Calculated properties

formula & system & theory & remark & result \\
\hline
thermal ALD of Al3Sc on Al/Sc-terminated Al3Sc(111) from Sc(MeCp)3, then Al(CH3CH(CH2)CH3)3 & doses: 10 Pa for 2 s then 100 Pa for 10 s, with 5 s purges & a mean-field microkinetic model on optB88-vdW//rev-vdW-DF2 (worse than guessing on published processes) & this model missed its lab check; growth from the precursor alone may be false; the precursor already loosens a ligand as it lands; the model has no sink for the precursor's carbon, so any that stays limits growth; no growth of Al3Sc, with solid Al4C3 favoured; that may be false, as this functional puts deposition too far uphill; not yet steady & net Al GPC at 100 °C 0.22 atoms/nm²; net Sc GPC at 100 °C 0.00 atoms/nm² \\
the gas-phase silylation PtCl2(CO)2 + SiH2Cl2 → Pt(SiHCl2)Cl(CO)2 + HCl & - & ωB97X-D3(BJ) & - & reacting Pt-Cl bond length in reactant 1 2.28 Å; Pt–Cl Mayer bond order in the first reactant (reacting bond) 0.81; q$_{Hirshfeld}$(Pt) in the first reactant 0.33 e; separation between the H and Si atoms of the second reactant's reacting bond 1.47 Å; MBO of the reacting H–Si bond in reactant 2 0.94 \\
amorphous InGaZnO$_4$ with a low mass density of 5.53 g cm⁻³ & In atom (bonded to 5 O at 2.06 to 2.25 Å), sample 7, generated by quenching, no defect introduced & r²SCAN & such values missed their lab check, which had only other elements; a learned potential made the glass & ¹¹⁵In NQCC (C_Q) 139 MHz; quadrupole asymmetry parameter η 0.50 \\
c-Si & nitrogen interstitial (N$_{i}$), overall spin moment 1 μB when the defect charge is 0, 0 μB when it is -1, metastable arrangement when it is -1 & HISS & such values missed their lab check & vertical photoionisation energy for electron release from charge state -1 0.35 eV; vertical emission energy for radiative hole capture at charge state -1 1.08 eV \\
near-interface V_Si in the Si(001)/SiO$_2$ system, interface model 3 & Si side of interface 2, depth 2.0 Å, site with 4 Si neighbors, E$_F$ = E$_{VBM}$ of Si, Si reference & r²SCAN & one site in one model; the defect moves or rebonds away from this site; includes a wider rearrangement of the stack; not checked against measurements & ΔH$_f$ (q = -2) 4.61 eV \\
the gas-phase dissociation AlF3(PMe3) → AlF2(PMe3) + F & - & PBE0-D3(BJ)//ωB97X-D3(BJ) & not checked against measurements & bond dissociation energy at 0 K 6.82 eV \\
amorphous In-Ga-Zn oxide (In:Ga:Zn = 2:3:1) & O atom (of those within 4 Å) whose 1s level changes most at an O vacancy (charge +2) & r2SCAN ΔSCF & not checked against measurements; a learned potential made the glass; without the cell's charged background, about 0.2 eV higher per unit of positive charge; some sites include a lasting rearrangement of the glass & O 1s XPS binding-energy shift from the element's mean in the defect-free film (7-site average) 0.19 eV; O 1s binding energy minus its mean over O atoms in the defect-free film, lowest of 7 sites -0.40 eV; highest O 1s core-level shift among 7 sites, relative to the mean O 1s binding energy of the defect-free film 0.78 eV \\
bare Ru(10$\bar{1}$0) surface & surface Ru atom (bonded to 12 Ru; 2.2 Å below the surface's top heavy atom; one of 8 alike) & PBEsol ΔSCF on r2SCAN+rVV10 geometries & - & Ru 3d5/2 core-level binding energy (CLBE, Fermi-level reference, aligned to one measured peak) 280.13 eV; E$_B$(Ru 3d5/2) − E$_B$(substrate Ru 3d5/2) 0.14 eV \\
gaseous VOF2⁺ & singlet, cation of: difluorooxovanadium & ωB97X-D3(BJ) & - & zero-point energy 0.236 eV \\
O interstitial in amorphous In-Ga-Zn-O (In:Ga:Zn = 1:3:6) & at the position where it settles into a peroxide moiety at charge 0, one O threefold coordinated by Zn at 1.92, 1.95 and 2.24 Å, the other twofold at 1.98 and 2.10 Å & r²SCAN & a learned potential made the glass; not checked against measurements, and a related check on crystals missed; a single hole may be bound too weakly; one site in one model; includes a lasting rearrangement of the glass & (0/−1) thermodynamic transition level below the conduction band edge 0.76 eV; (−1/−2) thermodynamic transition level below the conduction band edge 1.08 eV; (0/−1) thermodynamic transition level above the valence band edge 0.91 eV; (−1/−2) thermodynamic transition level above the valence band edge 0.60 eV \\
amorphous In-Ga-Zn oxide (In:Ga:Zn = 10:1:1) & O atom (bonded to 3 In and 1 Zn; 3.08 Å from the defect) at an O vacancy (charge 0; the missing O was bonded to 3 In; nearest metals In at 1.3 Å, In at 1.9 Å, In at 2.5 Å, In at 3.6 Å and In at 3.6 Å) & HSE06 on r2SCAN geometries & such values missed their lab check; a learned potential made the glass; includes a lasting rearrangement of the glass & ¹⁷O NMR quadrupolar coupling parameter C_Q 2.45 MHz \\
2H-AlN & nitrogen self-interstitial neighboring a hydrogen interstitial (N$_{i}$–H$_{i}$), charge -1, spin 1/2, about Cs symmetry, nucleus: N with 4 Al at 1.82 to 2.00 Å, 2.34 Å from the atom with the most spin & r2SCAN on HSE06 geometries & this charge is never the stable one & ¹⁴N quadrupole coupling constant e²qQ/h 0.62 MHz; Voronoi spin population of the atom 0.120 electrons \\